Simulation summary

1. (101̄0) GeNSc₂ surface in P6₃/mmc, no. 194: r²SCAN vacuum work function 3.2 eV